Compound, Symmetry, System, Method, Remark, Result
NpGeS, No. 59, -, r2SCAN, the magnetic order is undecided, magnetic moment 0.00 Bohr magnetons per atom
MgCd3Te4, P-43m, -, r2SCAN+rVV10, -, E_form -0.56 eV per atom
ThNi2Si2, No. 139, "(103) face, spin-restricted", PBE, -, work function 3.94 eV
Hf in Rh at 800 °C and −0.8 GPa, -, -, PBEsol barriers and modes in the five-frequency model, positive pressure is hydrostatic tension, log₁₀ D_solute (cm²/s) -19.93
AcThB2C2, No. 2, (010) face, r2SCAN, -, work function 2.25 eV
WP2, Cmc21, -, PBE, -, E_form -0.41 eV per atom
RbLiO, No. 129, -, HSE06+D3, -, "theoretical smallest direct band-gap energy Eg,dir 4.51 eV; D_calc 4.35 g/cm^3; ΔE vs. competing phases 8 meV/atom"
LiAlAs2O7, No. 5, -, r2SCAN, -, "theoretical smallest direct band-gap energy Eg,dir 4.40 eV"
CaPtZnSi2, No. 107, (100) face, r2SCAN, -, work function 4.17 eV
LiSiON, No. 84, -, r2SCAN, -, D_calc 2.65 g/cm^3; cohesive energy per atom 5.48 eV per atom
BaCa2Pt3, No. 63, (010) face, r2SCAN+rVV10, -, surface energy γ 0.42 J/m2
PbPtF6, No. 148, -, optB86b-vdW, -, E_form -1.88 eV per atom
CsPa3As4, R-3m, -, PBE, -, E_form -0.91 eV per atom
Sn in Al20Ga28N48 at +2% strain, -, -, HSE (32% exact exchange) with Kumagai-Oba charge correction, -, (+1/−1) charge transition level (CTL) depth -0.0336 eV; effective correlation energy U 0.148 eV; photoionisation energy 1.37 eV
cancrinite-type SiGeO4 containing 12 CF2 bridges, -, -, PBE-D3, -, static relative permittivity 3.91; H2O binding energy (BE) 28.1 kJ mol⁻¹; D_calc 2.56 g/cm^3
PrMg2, No. 139, -, r2SCAN, 4f moments left out, magnetic moment 0.00 Bohr magnetons per atom